CdSbTl(010) surface (space group Pnma, No. 62), thickness t = 9.9 Å; DFT (r2SCAN); ionization energy 4.25 eV
ordered Hg0.25Zn0.75S0.75Se0.25(11-20) surface (space group R3m, No. 160), thickness t = 7.8 Å; hybrid DFT (HSE06); ionization energy 6.48 eV
ClHOSr(11-20) surface (space group P63mc, No. 186), thickness t = 10.3 Å; hybrid DFT (HSE06); ionization energy 7.00 eV
ordered In0.75Ga0.25Se0.75S0.25, Zn-on-Ga substitution in a sheet, 1 out of 4; r²SCAN+rVV10; ionization energy 6.02 eV
Y2SSe2 (space group Immm), (010) surface, 11.2 Å film; DFT (r2SCAN); ionization energy 5.74 eV
Ag2BaHfSe4(001) surface (space group I222, No. 23), thickness t = 8.5 Å; DFT (PBEsol); ionization energy 5.48 eV
germanium phosphide (GeP) (space group R-3m, No. 166), two-dimensional crystal, 2-layer slab; HISS; ionization energy 5.85 eV
ordered Cd0.2Hg0.8Se0.8Te0.2(100) surface (space group I-4m2, No. 119), thickness t = 4.4 Å; hybrid DFT (HSE06); ionization energy 5.66 eV
RbSbSr(101) surface (space group P4/nmm, No. 129), thickness t = 9.3 Å; rSCAN; ionization energy 2.93 eV
AgMgRbTe2(100) surface (space group I-4m2, No. 119), thickness t = 9.0 Å; HISS+SOC; ionization energy 4.83 eV
CdO3Sr2(11-20) surface (space group P-3m1, No. 164), thickness t = 10.6 Å; optB86b-vdW; ionization energy 3.92 eV
Br6Ge2Pb, neutral vacancy on the Br sublattice (next to 2 Ge and 1 Pb) in a sheet, 27 atoms per supercell; HISS; ionization energy 5.20 eV
Ga2AlAs3 (space group C2), (100) surface, 6.0 Å film; DFT (LDA); ionization energy 5.25 eV
ordered ZnS0.8Te0.2(100) surface (space group I-4, No. 82), thickness t = 13.0 Å; PBEsol+D3; ionization energy 5.34 eV
magnesium cyanamide (MgCN2) (space group R-3m, No. 166), (10-10) slab, thickness t = 7.5 Å; DFT (r2SCAN); ionization energy 3.82 eV
Ca2In2S5 (space group P-3m1, No. 164), two-dimensional crystal, 2-layer slab; rSCAN; ionization energy 5.91 eV